| formula | symmetry | theory | DOS at EF [per eV per atom] |
|---|---|---|---|
| Ta₂Rh₅Ga | Pbam, orthorhombic | r2SCAN meta-GGA | 0.13 |
| FeCo₃ | Immm, orthorhombic | r2SCAN meta-GGA | 0.71 |
| PrB₆ | Pm3̄m, cubic | r2SCAN meta-GGA | 0.10 |
| EuRhAl₄Si₂ | P4/mmm, tetragonal | r2SCAN meta-GGA | 0.28 |
| Ba₂PdAu₇ | P4̄m2, tetragonal | r2SCAN meta-GGA | 0.19 |
| Sc₃Au₂Sn₃ | P6̄2m, hexagonal | r2SCAN meta-GGA | 0.55 |
| Ti₅Nb₃ | Pmm2, orthorhombic | r2SCAN meta-GGA | 1.14 |
| TlAgO₂ | R3̄m, rhombohedral | r2SCAN meta-GGA | 0.13 |
| ScCu₈In₃ | R3m, rhombohedral | r2SCAN meta-GGA | 0.18 |
| Co3P2 | P-4m2 | r2SCAN meta-GGA | 0.66 |
| TiMn2As4 | C2/m | r2SCAN meta-GGA | 0.42 |
| LaMg₂AuIn | I4mm, tetragonal | r2SCAN meta-GGA | 0.80 |
| Hf₂Al | I4/mcm, tetragonal | r2SCAN meta-GGA | 0.87 |
| Ti₃RuTe₆ | R3̄, rhombohedral | r2SCAN meta-GGA | 0.37 |
| RhPt₁₂Cu₃ | P4/mmm, tetragonal | r2SCAN meta-GGA | 0.92 |
| Ca₂FeNi₃P₄ | P4̄m2, tetragonal | r2SCAN meta-GGA | 0.43 |
| Rb3Pa2PuTe6 | C2/m | r2SCAN+rVV10 | 0.41 |
| Cu₄GaGe | Cmcm, orthorhombic | r2SCAN meta-GGA | 0.31 |
| Cu5Au6Si | Immm | r2SCAN meta-GGA | 0.29 |
| Zr₂Pt₂Ag | P4/mbm, tetragonal | r2SCAN meta-GGA | 0.70 |
| La2ScRh4Ga3 | P-4m2 | r2SCAN meta-GGA | 0.63 |
| BaPdP | P2₁3, cubic | r2SCAN meta-GGA | 0.31 |
| Y₂Ag₃SnTe₆ | C2/m, monoclinic | r2SCAN+rVV10 | 0.19 |
| RuPtAs₆ | C2/m, monoclinic | r2SCAN meta-GGA | 0.005 |
| Ba2CuAs2 | C2/m | r2SCAN+rVV10 | 0.012 |
| Gd3Pt | Pnma | r2SCAN meta-GGA | 0.86 |
| B2 HfCo | - | r2SCAN meta-GGA | 0.38 |
| SrPdSnSb | Cmcm | r2SCAN+rVV10 | 0.45 |
| ErCoGe₂ | Cmcm, orthorhombic | r2SCAN meta-GGA | 0.41 |
| Ni₃Sn₂Se₂ | R3̄m, rhombohedral | r2SCAN meta-GGA | 0.52 |
| Ba₆BiTe₂I₃ | C2/m, monoclinic | r2SCAN+rVV10 | 0.38 |
| CuAl2-type Mn₂B | - | r2SCAN meta-GGA | 0.30 |